Calculated properties

formula  case  method  remark  result
Si-terminated (021) surface of C49-TiSi2 (indexed with a < c < b) with a layer of adsorbed F atoms  surface cell area 1.36 nm²  RPBE//rev-vdW-DF2  not checked against measurements; the surface itself rearranges; at best metastable in rev-vdW-DF2; may be far too high, as forms that rebuild the surface were set aside  mean formation energy per adsorbate (22.1 per nm², against F2(g)) -3.39 eV
CH3O(ads) on Rh(211)  surface cell area 1.07 nm²  optB88-vdW//rev-vdW-DF2  the surface itself rearranges; may be far too high, as forms that rebuild the surface were set aside  mean formation energy per adsorbate (14.1 per nm², against CH4(g), H2O(g) and H2(g)) 1.66 eV
SiCl(ads) on Co(0001)  surface cell area 0.85 nm²  r2SCAN+rVV10//rev-vdW-DF2  not checked against measurements; lies above a mixture of thinner and denser layers in rev-vdW-DF2; its magnetic state may differ from rev-vdW-DF2's  mean formation energy per adsorbate (3.5 per nm², against SiH4(g), HCl(g) and H2(g)) -1.93 eV
an adlayer of MoCp on Mo/Si-terminated tetragonal MoSi2(110)  1.25 nm² cell  RPBE//rev-vdW-DF2  not checked against measurements; at best metastable in rev-vdW-DF2  mean formation energy per adsorbate (4.0 per nm², against Mo(s), CH4(g) and H2(g)) 7.13 eV
C5H5 adsorbed on the Al/Ir-terminated IrAl(110) surface  surface cell area 1.02 nm²  rev-vdW-DF2  not checked against measurements  mean formation energy per adsorbate (1.0 per nm², against CH4(g) and H2(g)) 4.71 eV; mean formation energy per adsorbate (2.0 per nm², against CH4(g) and H2(g)) 4.65 eV; mean formation energy per adsorbate (3.9 per nm², against CH4(g) and H2(g)) 5.04 eV
adlayer of Cp on Sc/Si-terminated ScSi(010) (axes c < a < b)  surface cell area 1.6 nm²  rev-vdW-DF2  not checked against measurements; a forced packing, past saturation  mean formation energy per adsorbate (5.6 per nm², against CH4(g) and H2(g)) 5.33 eV
adsorbed layer of CN on Si-terminated Mo3Si(110)  surface cell area 1.35 nm²  rev-vdW-DF2  not checked against measurements  mean formation energy per adsorbate (0.7 per nm², against CH4(g), NH3(g) and H2(g)) 2.50 eV; mean formation energy per adsorbate (5.9 per nm², against CH4(g), NH3(g) and H2(g)) 2.41 eV
adlayer of atomic Si on Si-terminated MnP-type RhSi(011) (axes b < a < c)  surface cell area 1.58 nm²  r2SCAN+rVV10//rev-vdW-DF2  not checked against measurements  mean formation energy per adsorbate (16.4 per nm², against SiH4(g) and H2(g)) -0.20 eV; mean formation energy per adsorbate (17.7 per nm², against SiH4(g) and H2(g)) -0.14 eV
N adlayer on the Al-terminated Al3Ta(110) surface  surface cell area 1.4 nm²  RPBE//rev-vdW-DF2  not checked against measurements  mean formation energy per adsorbate (0.7 per nm², against N2(g)) -0.39 eV; mean formation energy per adsorbate (2.2 per nm², against N2(g)) -0.49 eV
atomic phosphorus adsorbed as a layer on Co/Si-terminated CoSi2(110)  surface cell area 1.21 nm²  RPBE//rev-vdW-DF2  not checked against measurements; lies above a mixture of thinner and denser layers in rev-vdW-DF2  mean formation energy per adsorbate (7.4 per nm², against PH3(g) and H2(g)) -0.46 eV
HCOO(ads) on Ru(0001)  surface cell area 1.02 nm²  optB88-vdW//rev-vdW-DF2  a forced packing, past saturation  mean formation energy per adsorbate (11.8 per nm², against H2O(g), CH4(g) and H2(g)) 1.65 eV
adsorbed layer of CN on Si-terminated Mo5Si3(110)  surface cell area 1.01 nm²  r2SCAN+rVV10//rev-vdW-DF2  not checked against measurements; the surface itself rearranges; at best metastable in rev-vdW-DF2; lies above a mixture of thinner and denser layers in rev-vdW-DF2  mean formation energy per adsorbate (11.9 per nm², against CH4(g), NH3(g) and H2(g)) 3.33 eV
adsorbed CH on Si-terminated PtSi(011), with lattice axes ordered b < a < c  surface cell area 1.58 nm²  RPBE//rev-vdW-DF2  not checked against measurements; the surface itself rearranges; the thin slab's top layer has slid  mean formation energy per adsorbate (10.8 per nm², against CH4(g) and H2(g)) 2.43 eV
acac adlayer on Ni/Si-terminated NiSi(111)  1.16 nm² cell, acac: acetylacetonate  rev-vdW-DF2  not checked against measurements; lies above a mixture of thinner and denser layers in rev-vdW-DF2  mean formation energy per adsorbate (3.5 per nm², against CH4(g), H2O(g) and H2(g)) 4.02 eV
Si adatom overlayer on W(110)  surface cell area 1.14 nm²  rev-vdW-DF2  lies above a mixture of thinner and denser layers in rev-vdW-DF2  mean formation energy per adsorbate (7.9 per nm², against SiH4(g) and H2(g)) -1.17 eV
an adlayer of acac on Mo(111)  1.2 nm² cell, acac: acetylacetonate  r2SCAN+rVV10//rev-vdW-DF2  not checked against measurements  mean formation energy per adsorbate (0.8 per nm², against CH4(g), H2O(g) and H2(g)) 2.69 eV; mean formation energy per adsorbate (1.7 per nm², against CH4(g), H2O(g) and H2(g)) 2.71 eV; mean formation energy per adsorbate (2.5 per nm², against CH4(g), H2O(g) and H2(g)) 2.96 eV; mean formation energy per adsorbate (3.3 per nm², against CH4(g), H2O(g) and H2(g)) 3.27 eV; mean formation energy per adsorbate (4.2 per nm², against CH4(g), H2O(g) and H2(g)) 3.89 eV
SiH(ads) on Pt(111)  surface cell area 1.29 nm²  optB88-vdW//rev-vdW-DF2  the surface itself rearranges; at best metastable in rev-vdW-DF2; may be far too high, as forms that rebuild the surface were set aside  mean formation energy per adsorbate (9.3 per nm², against SiH4(g) and H2(g)) -1.54 eV; mean formation energy per adsorbate (10.1 per nm², against SiH4(g) and H2(g)) -1.39 eV
Ni adlayer on the Si-terminated NiSi2(111) surface  surface cell area 1.15 nm²  r2SCAN+rVV10//rev-vdW-DF2  not checked against measurements; the surface itself rearranges; lies above a mixture of thinner and denser layers in rev-vdW-DF2  mean formation energy per adsorbate (7.8 per nm², against Ni(s)) -0.14 eV; mean formation energy per adsorbate (10.4 per nm², against Ni(s)) -0.19 eV
Me-amd-covered Co/Si-terminated CoSi(100)  1.56 nm² cell, Me-amd: N,N'-dimethylacetamidinate  optB88-vdW//rev-vdW-DF2  not checked against measurements  mean formation energy per adsorbate (0.6 per nm², against CH4(g), NH3(g) and H2(g)) 2.26 eV; mean formation energy per adsorbate (1.3 per nm², against CH4(g), NH3(g) and H2(g)) 2.26 eV; mean formation energy per adsorbate (1.9 per nm², against CH4(g), NH3(g) and H2(g)) 2.28 eV; mean formation energy per adsorbate (2.6 per nm², against CH4(g), NH3(g) and H2(g)) 2.27 eV; mean formation energy per adsorbate (3.2 per nm², against CH4(g), NH3(g) and H2(g)) 2.55 eV; mean formation energy per adsorbate (3.8 per nm², against CH4(g), NH3(g) and H2(g)) 2.69 eV
NH2(ads) on Ir(211)  surface cell area 1.09 nm²  RPBE//rev-vdW-DF2  at best metastable in rev-vdW-DF2  mean formation energy per adsorbate (14.6 per nm², against NH3(g) and H2(g)) 0.73 eV
adsorbed layer of CH3O on Si-terminated TaSi2(10-12)  surface cell area 1.53 nm²  optB88-vdW//rev-vdW-DF2  not checked against measurements; the surface itself rearranges  mean formation energy per adsorbate (9.2 per nm², against CH4(g), H2O(g) and H2(g)) 0.08 eV
atomic carbon adsorbed as a layer on Al/Ru-terminated RuAl(110)  surface cell area 1.01 nm²  r2SCAN+rVV10//rev-vdW-DF2  not checked against measurements; lies above a mixture of thinner and denser layers in rev-vdW-DF2; the slab's lower magnetic state isn't used  mean formation energy per adsorbate (9.9 per nm², against CH4(g) and H2(g)) 2.38 eV
OH adsorbed on Al-terminated θ-CuAl2(001)  surface cell area 1.46 nm²  rev-vdW-DF2  not checked against measurements; the surface itself rearranges; lies above a mixture of thinner and denser layers in rev-vdW-DF2  mean formation energy per adsorbate (5.5 per nm², against H2O(g) and H2(g)) -1.50 eV; mean formation energy per adsorbate (8.2 per nm², against H2O(g) and H2(g)) -1.58 eV
EtCp adlayer on Al/Ni-terminated NiAl(110)  surface cell area 1.64 nm²  RPBE//rev-vdW-DF2  not checked against measurements; lies above a mixture of thinner and denser layers in rev-vdW-DF2  mean formation energy per adsorbate (3.0 per nm², against CH4(g) and H2(g)) 9.17 eV